Calculated properties

reaction MoCp(CO)2(NO)* + O* → MoCp(CO)(NO)* + CO2* on Mo(321) precovered with 10.8 O per nm², slab cell with a surface area of 1.67 nm²
functional: rev-vdW-DF2
remark: this method missed its lab check on clean surfaces' barriers; the barrier may be too high, as the path starts above the reactants' lowest state; the layer rearranges into a higher form than its reference, and a lower one may exist
activation energy relative to the separately adsorbed reactants: 2.96 eV

β-ZrF4(100) slab, ligand transfer F* + SiHCl(CH3)2 → H* + SiFCl(CH3)2, which hands H to a top Zr atom (originally bonded to 6 F), 1.54 nm² slab cell
functional: HSE06-D3(BJ)//r²SCAN+rVV10
remark: not checked against measurements
adsorption energy of the reactant in the initial state, negative when bound: -0.71 eV
reaction energy from the separated reactants to the separated products: 0.98 eV
energy of the adsorbed product state with respect to the separated reactants: -0.15 eV
desorption energy of the product molecule: 1.13 eV

HfO2 (polar orthorhombic, No. 29) doped with La and V on 6.25% and 6.25% of the cation sites respectively, zero stress, single Hf28La2V2O64 SQS, homogeneous polarization switching via the tetragonal phase
functional: r²SCAN+rVV10
remark: the tetragonal structure is distorted
V/N_cation at the transition state: 34.13 Å3
calculated band-gap energy (at the transition state): 2.42 eV

EtOH adsorbed on InP(100)-(2×2), ending in P dimers with one H each, 0.72 intact molecules per nm²
functional: ωB97M-V//r²SCAN+rVV10
remark: not checked against measurements
binding energy to the surface (negative if bound): -0.61 eV